GaY8Se4S3 (R-3m) | r²SCAN | average Bader volume of Y: 16.0 Å³ | average Bader volume of Ga: 32.5 Å³ | average Bader volume of Se: 31.9 Å³ | average Bader volume of S: 27.9 Å³
SrAgKCl4 (P21/m) | r2SCAN+rVV10 | energy above the convex hull: 81 meV per atom | cohesion energy: 3.64 eV per atom | volumetric mass density: 3.23 g cm⁻³
Mn3Se4 (P-1) | r²SCAN | calculated band-gap energy: 0.00 eV
Sc6Rh2Zn (Immm) | r²SCAN | interband imaginary permittivity ε″ at 0.5 eV: 64 | interband imaginary permittivity ε″ at 0.75 eV: 52 | interband imaginary permittivity ε″ at 1 eV: 46 | interband imaginary permittivity ε″ at 1.25 eV: 33 | interband imaginary permittivity ε″ at 1.5 eV: 26 | interband imaginary permittivity ε″ at 2 eV: 19